Simulation summary

When tetragonal Ni2CaSb2 (I4/mmm, No. 139) is calculated with PET-OMat-S (machine-learned potential), the ΔHf is -0.47 eV atom⁻¹.